Simulation summary

compound, symmetry, system, functional, remark, result
BCC Mo(110)/BCC Mo(110) contact with a cubic (B1) TiC(001) interlayer 4 atomic layers thick, -, "listed from the bottom up, matched at 7:5:7 surface cells, strained by up to 2%, each crystal's close-packed rows turned from the last one's by 9° then 9°", r²SCAN, an idealized interface, "upper-interface interlayer spacing, TiC–Mo 2.14 Å; nearest-neighbor C-Mo distance (shortest) across the upper TiC/Mo interface 2.09 Å; nearest-neighbor Ti-Mo distance (shortest) across the upper TiC/Mo interface 2.59 Å"
unsupported 6-cation-layer (001) slab cleaved from ferroelectric o-Hf0.5Zr0.5O2 (Pca21), -, "polar axis c, Hf and Zr in alternate planes, 1×2 cell, with 2 × (OH⁻ added on the positive face and H⁺ added on the negative face), doped with 2 Y for Hf and 1 O vacancy per 53 Å² cell, dopants in the middle layers", r²SCAN on r²SCAN+rVV10 geometries, not checked against measurements; the doped film is only metastable; includes a lasting rearrangement of the host, solution energy with chemical potentials set by bixbyite-type Y2O3 and m-HfO2 0.013 eV per Y
SnO2 (P42/mnm) with Cl on 1.56% of the O sites (8.6×10²⁰ cm⁻³), -, "periodic array of neutral dopants, at the undoped r2SCAN lattice, site symmetry mm2, no spin-orbit coupling", LAK on r²SCAN geometries, "not checked against measurements; another form is close in energy, and other methods may prefer it", "dopant scattering strength for electrons 1.28 eV from the band edge at scattering vector 0.66 Å⁻¹, as rms matrix element times cell volume 45 eV Å³"
amorphous InGaZnO4 surface with an OH density of 6.9 nm⁻², -, "reaction O-WF5* + H2O → O-WF4(OH)* + HF (co-reactant's ligand exchange; following O-H* + WF6 → O-WF5* + HF; the grafted W is bonded to one O and one OH of the surface), 1.16 nm² cell", HSE06-D3(BJ)//r²SCAN+rVV10, not checked against measurements; one patch of a glass that a learned potential made, "precursor-state adsorption energy before reaction (negative = bound) -0.82 eV; energy of reaction between isolated reactants and isolated products -0.05 eV; energy of the adsorbed products relative to the separated reactants, before desorption -0.42 eV; energy needed to release the adsorbed product into the gas phase 0.36 eV"
Ag_5 cluster on Si(111):H with each top-layer Si atom bonded to one H, -, unreacted with the surface, r²SCAN+rVV10, this method missed its lab check; the flat form isn't level, energy of the heaped or upright form less the flat-lying form 0.03 eV
pristine monoclinic HfO2(-111), -, "Ru atom (bonded to 10 C) of intact adsorbed Ru(EtCp)2, coverage 0.76 per nm²", r²SCAN ΔSCF on r²SCAN+rVV10 geometries, "its lab check passed, but had no case like this; its calibration, in a metal, may not carry over; less sure for a transition metal in a compound", Ru 3d5/2 XPS binding energy referred to the vacuum level of the surface before adsorption and calibrated to a single measured peak 285.62 eV
addition reaction RuO4 + SiH4 → RuH(O)3(SiH3O) in the gas phase, -, -, r²SCAN-D4//ωB97X-D3(BJ), "not checked against measurements; a species has a lower, rearranged form", ΔrH(298 K) 23.1 kJ mol⁻¹
sinoite (Si2N2O), -, "fluorine–hydrogen complex (F_O–H_i), charge -1, spin 1/2, about Cs symmetry, nucleus: O with 2 Si at 1.62 Å, 3.32 Å from the atom with the most spin", PBEsol on HSE06 geometries, this charge is never the stable one, a_iso(¹⁷O) -5.85 MHz; ¹⁷O dipolar hyperfine coupling T (A∥ = a_iso + 2T) -1.84 MHz; nuclear quadrupole coupling constant of ¹⁷O -4.94 MHz; spin-up minus spin-down electron count in the atom's Voronoi cell 0.028 electrons
Ru, P63/mmc, "Ru vacancy, in a larger cell of 250 sites", PBEsol, "the same calculation in r2SCAN missed its lab check on diffusion in compounds, but not in pure metals", basal-plane migration energy 2.46 eV; migration energy along the c axis 2.52 eV
gas-phase abstraction from MoCl4 by atomic hydrogen to form MoCl3 and HCl, -, -, PW6B95-D3(BJ)//ωB97X-D3(BJ), the same calculation in ωB97M-V missed its lab check on activation energies, ΔH‡ for the quartet channel at T = 298 K referenced to the isolated reactants -10.1 kJ mol⁻¹
gas-phase dissociation CuCl(vtms) → Cu(vtms) + Cl, -, vtms: vinyltrimethylsilane, PBE0-D3(BJ)//ωB97X-D3(BJ), not checked against measurements, bond dissociation energy at 0 K 5.10 eV
substitutional Nb at a top-layer Al site of the Al/Ir-terminated IrAl(110) surface, -, -, rev-vdW-DF2, this method missed its lab check on pure metals, substitution energy of Nb for Al relative to bulk Nb and bulk Al 0.95 eV; ΔE_seg (this site minus the equivalent site at 4.4 Å depth) -0.65 eV
extra hydrogen atom in an interstitial position near the boundary between HfO2 (amorphous) and WSe2 (monolayer), -, "6.7 Å into the amorphous HfO2 from interface 2, bonded to 1 O at charge +1, bonded to 2 Hf at charge -1", TASK, one site in one model; shallow levels aren't counted, stable charge state with the Fermi level at the VBM of monolayer WSe2 1 e; stable charge state with the Fermi level at the conduction band minimum of monolayer WSe2 -1 e
"the asymmetric 90.0° tilt grain boundary about [110], (-1 1 0)/(0 0 -1) in CsCl-type NiAl", -, -, r²SCAN, -, area-normalised excess volume 0.36 Å; shortest aluminum-aluminum distance 2.58 Å; smallest distance between an aluminum atom and any nickel atom 2.25 Å; shortest nickel-nickel distance 2.33 Å
"4H-SiC(0001), with one H on each top Si atom", -, "reaction Si-H* + HfCl4 → Si-HfCl3* + HCl (ligand exchange on a hydrogen-ended surface), 0.98 nm² cell", transition-state theory on r²SCAN+rVV10, not checked against measurements; on the hexagonally stacked one of this polytype's two terraces, "lg(k/s⁻¹), adsorbed state → TS, at 300 °C -12.1; lg(k/s⁻¹), adsorbed state → TS, at 400 °C -8.4"
gas-phase dissociative electron attachment e⁻ + CH2=CMeCOOMe → CH3OCO + CH3CCH2⁻, -, parent molecule: methyl methacrylate, CCSD(T)//ωB97X-D3(BJ), not checked against measurements, thermodynamic threshold energy at 0 K 3.73 eV